First-principles data

atomic Cl adsorbed on Si-terminated MnP-type RhSi(011) (axes b < a < c) precovered with 8.8 Cl per nm² (surface cell area 1.58 nm²) was studied in rev-vdW-DF2, where its shortest bond from adsorbate Cl to surface Rh equals 2.44 Å.